Simulation summary

According to r2SCAN+rVV10, a surface F atom (bonded to Al, and to Si of the adsorbate; 0.1 Å above the adsorbate-free surface's top heavy atom) beside reacted SiMe3Cl (split into C3H9Si (on F) and Cl (on Al)) on AlN(0001) surface with three F atoms per four surface Al atoms (adsorbed at a surface density of 1.00 × 10¹⁴ per cm²) (remark: the slab has an unscreened polarization field; other products may be lower) has a d(F–Al) of 1.79 Å and a substrate–adsorbate bond distance d(F–Si) of 1.80 Å.